The reaction Si-H + H2S → Si-SH + H2 of one molecule with one Si-H bond in hydrogenated amorphous silicon, with 10% H (modelled as H12Si108) (at one 1.49 Å bond picked as typical, with the attacked Si bonded to 2 H and 2 Si, and the leaving H to 1 Si) was studied in transition-state theory on r²SCAN+rVV10 (remark: not checked against measurements; a learned potential made the glass; some cells of the glass have a lower form; may be several orders of magnitude too high; no tunnelling or back reaction), where its log10 of the rate per bond in s⁻¹ (in equilibrium with the gas at 1 bar, 25 °C) equals -22.3.